Computed values

## monoclinic RbCrI₃ [#12], (100)-oriented surface, 13.6 Å film
DFT-PBEsol results
magnetization M: 0.80 Bohr magnetons per atom